Computed values

Formula; Symmetry; Theory; Calculated band gap [eV]
MgRhNiIn; F4̄3m, #216; DFT-LDA; 0.0